Q: What does RPBE on rescaled r²SCAN geometries give for (111) cleavage with Mo replacing Rh atoms at the fracture plane in Rh (space group Fm-3m) (Mo coverage 4.0 atoms nm⁻² or 1 per 4 primitive 1×1 cells, no net cell charge, cleavage through a 2.19 Å interlayer gap) (remark: the same calculation in r2SCAN missed its lab check; may be of another magnetic state)?
A: The segregation energy per Mo atom from the bulk to the relaxed fracture surface (negative for an embrittler) is 0.48 eV and the relative change in relaxed W_sep vs. the pure crystal is 8.2 %.